α-cristobalite SiO2(101) surface with 4.9 single silanol groups per nm², band of the Hf-O stretch of OH bonded to Hf (the 3rd highest in wavenumber of 3 such; 2 modes per cell) at the reacting site after the step O-HfCl(OH)2* + H2O → O-Hf(OH)3* + HCl (earlier: HfCl4 binds at O-H and loses Cl as HCl, then H2O replaces the grafted group's Cl with OH, releasing HCl (twice)), computational cell 1.6 nm² in area by r2SCAN+rVV10 (remark: such values missed their lab check in r2SCAN+rVV10; the product may have lower forms; less sure, as it couples to atoms that were held) -> intensity-weighted average harmonic wavenumber 552 cm⁻¹